Calculated properties

crystal & symmetry & system & theory & remark & result \\
\hline
Hg7Al & No. 225 & - & r2SCAN & - & density of states within about 0.2 eV of the Fermi level 0.253 states/eV per atom \\
Mg2TeCl2 & No. 164 & - & r2SCAN+D3(BJ) & - & formation energy -1.6 eV/atom \\
Hf3SiO8 & No. 121 & - & HSE06 & - & theoretical band gap 6.3 eV \\
ZnAl2SiN4 & I-42m & - & PBEsol & - & bulk modulus 206 GPa \\
Sc2Mn2Ga2C & No. 12 & at 20 GPa & r2SCAN & - & density of states within about 0.2 eV of the Fermi level 0.416 states/eV per atom \\
Sc2CI2 & R-3m & started as C2/m & SevenNet-l3i5+D3(BJ) (machine-learned potential) & - & formation energy -1.2 eV/atom \\
CsCrTe2 & R3m & +1% biaxial strain in the (0001) plane, other dimensions held & PBEsol & - & largest spin moment on one atom 3.100 μB; magnetocrystalline anisotropy (positive for an easy axis) 0.047 meV/atom; magnetocrystalline anisotropy per volume (positive for an easy axis) 0.239 MJ/m³; orbital moment of the most magnetic element 0.034 μB; energy relative to the unstrained cell 1.519 meV/atom; mean in-plane stress, positive in tension 0.815 GPa \\
CaPt2Al & P4/mmm & - & PBEsol & without LO-TO splitting & highest zone-center phonon frequency 320 cm-1 \\
CSe2 & No. 64 & - & HSE06 & - & theoretical band gap 2.6 eV \\
Au3Ni5 & No. 119 & - & r2SCAN & doubtful; without LO-TO splitting & highest zone-center phonon frequency 241 cm-1 \\
Rb2AlGaS4 & No. 5 & - & HSE06 & doubtful: the cell may not be fully relaxed & theoretical smallest direct gap 4.241 eV \\
Zr2AuIn3 & No. 166 & - & r2SCAN & doubtful & refractive index at 589 nm 3.368 \\